DFT results

formula & symmetry & system & functional & remark & surface energy per unit area [J m⁻²] \\
\hline
rhombohedral Mg$_2$AgB$_2$(0001) & #166 & - & r2SCAN+rVV10 & - & 1.19 \\
monoclinic TlGeTe$_2$(001) & #14 & - & r2SCAN+rVV10 & - & 0.26 \\
tetragonal Fe$_9$Sn(210) & #83 & - & r2SCAN meta-GGA & - & 1.98 \\
Mg2Hf3O8 & P4332 & (211) surface & r2SCAN meta-GGA & - & 1.62 \\
orthorhombic GeSe(130) & #36 & - & r2SCAN+D4 & - & 0.24 \\
LiAlSiTe4 & Pm & (10-1) surface & r2SCAN+rVV10 & may be polar & 0.41 \\
monoclinic Nb$_6$C$_5$N(131) & #12 & - & r2SCAN meta-GGA & - & 1.54 \\
chalcopyrite CuAlSe$_2$(211) & #122 & - & r2SCAN meta-GGA & - & 0.57 \\
Na2Cd3SnO6 & Fddd & (103) surface & r2SCAN meta-GGA & - & 0.77 \\
hexagonal K$_2$HfReO$_6$(10-12) & #187 & - & r2SCAN+rVV10 & may be polar & 0.89 \\
cubic Sr$_4$Bi$_3$(611) & #220 & - & r2SCAN+rVV10 & - & 0.62 \\
cubic GeAs$_4$Se$_8$(100) & #216 & - & r2SCAN+rVV10 & - & 0.25 \\
tetragonal ZrCuBi(001) & #129 & - & r2SCAN+rVV10 & - & 0.69 \\
cubic ScHf$_3$N$_4$(100) & #221 & - & r2SCAN meta-GGA & - & 1.62 \\
GaAl2F7 & Pmc21 & (100) surface & r2SCAN meta-GGA & may be polar & 2.13 \\
tetragonal VB(110) & #141 & - & r2SCAN meta-GGA & - & 3.56 \\